First-principles data

Task: estimate the r2SCAN on r2SCAN+rVV10 geometries result for a surface Hf atom (bonded to 6 O, and to O of the adsorbate; 1.8 Å below the adsorbate-free surface's top heavy atom) beside the adsorbed product of the step O-Ta(NtBu)(NEt2)2* + H2O → O-Ta(NtBu)(NEt2)(OH)* + HNEt2 (earlier: Ta(NtBu)(NEt2)3 binds at O-H and loses NEt2 as HNEt2) on monoclinic HfO2(-111) hydroxylated to 2.3 bridged and 2.3 terminal OH groups/nm² (at a coverage of 0.76/nm²) (remark: the product may have lower forms).
Answer: ground-state Bader charge of Hf 2.66 e and Bader charge of Hf with the core hole (hole charge included) 2.82 e